Calculated properties

When one Co atom on free-standing monolayer 1H-MoSe2 with two neighbouring empty Se columns is calculated with r2SCAN+rVV10 (remark: this method missed its lab check; the path didn't fully converge), the saddle-point energy for permeation relative to the free atom is -3.37 eV, the energy of the penetration transition state referenced to bulk Co is 1.53 eV and the ETS for penetration vs. adatom on the pristine sheet is -1.36 eV.
When an ordered monolayer of the phosphonic acid C12H27O3P (R-PO(OH)2 → RPO3H* + ½ H2, R = dodecyl) on uncoated ZrN(100) substrate (2-molecule cell, 3.82 molecules/nm²) is calculated with rev-vdW-DF2, the number of gauche dihedrals in the tail chains is 0 per cell, the average number of bonds anchoring the adsorbate to the surface is 2 per molecule and the mean bond length between adsorbate O and surface Zr is 2.21 Å.
We ran DFT (r2SCAN) on a Zn atom (bonded to 4 O; 3.19 Å from the defect) at an O vacancy (charge 0; the missing O was bonded to 1 In, 1 Ga and 1 Zn; nearest metals In at 2.3 Å, Zn at 2.3 Å, Ga at 2.6 Å, Ga at 2.6 Å and Zn at 3.2 Å) in non-crystalline In–Ga–Zn oxide with [In]:[Ga]:[Zn] = 1:4:1 (remark: not checked against measurements; a learned potential made the glass; it may ionize in a larger cell; includes a lasting rearrangement of the glass; with the core hole its sign may differ) and found that its Zn 1s binding energy shift in the initial-state approximation, relative to the Zn mean in the pristine film is -0.20 eV and its initial-state chemical shift of the Zn 1s XPS binding energy from the same atom's defect-free value is -0.24 eV.
We ran DFT (r2SCAN) on a N self-interstitial in AlN (charge -1, Cs symmetry, local vibrational mode: the only one, an asymmetric N-N-Al stretch) and found that its harmonic wavenumber shift Δν for ¹⁵N-for-¹⁴N substitution at the defect's nitrogen atom is -20.1 cm^-1 and its harmonic mode shift Δν on ¹⁵N labelling of one ¹⁴N site 1.51 Å away from the defect N is -13.2 cm^-1.